Calculated properties

Task: estimate the r2SCAN on r2SCAN+rVV10 geometries result for 2H-WSe2 (P63/mmc) with Cl on 6.25% of the Se sites (2.0×10²¹ cm⁻³) (bulk layered crystal, periodic array of neutral dopants, at the undoped r2SCAN+rVV10 lattice, no spin-orbit coupling) (remark: the same calculation in HSE06 missed its lab check).
Answer: optical effective mass along the c axis (undoped host, rigid bands, same electron concentration) 0.604 m_e and optical effective mass perpendicular to the c axis (undoped host, rigid bands, same electron concentration) 0.652 m_e

Q: What does LAK on r2SCAN+rVV10 geometries give for hexagonal 2H-WSe2 (P63/mmc) with W sites 4.17% occupied by Hf (6.7×10²⁰ dopants/cm³) (non-SOC calculation, bulk layered phase, ordered array of charge-neutral dopants, undoped lattice constants from r2SCAN+rVV10) (remark: the same calculation in HSE06 missed its lab check)?
A: The optical (conductivity) effective mass of holes in the c direction (undoped host, RBA, same carrier density) is 1.21 m_e and the conductivity effective mass perpendicular to c for the undoped host with rigid bands at the same hole concentration is 0.726 m_e.

Q: What does LAK on r2SCAN+rVV10 geometries give for 2H-MoTe2 (P63/mmc) with Sb on 1% of the Te sites (2.6×10²⁰ cm⁻³) (bulk layered crystal, periodic array of neutral dopants, at the undoped r2SCAN+rVV10 lattice, no spin-orbit coupling) (remark: the same calculation in HSE06 missed its lab check)?
A: The optical (conductivity) effective mass of holes in the c direction (undoped host, RBA, same carrier density) is 1.71 m_e and the conductivity effective mass perpendicular to c for the undoped host with rigid bands at the same hole concentration is 0.971 m_e.

Q: What does TASK on r2SCAN geometries give for Zr-substituted α-Ga2O3 (R-3c) ([Zr] = 1.3×10²¹ cm⁻³, 3.12% of Ga sites) (neutral dopants in a periodic supercell, undoped r2SCAN lattice parameters, without SOC) (remark: the same calculation in HSE06 missed its lab check)?
A: The optical effective mass along the c axis (undoped host, rigid bands, same electron concentration) is 0.465 m_e and the optical effective mass perpendicular to the c axis (undoped host, rigid bands, same electron concentration) is 0.438 m_e.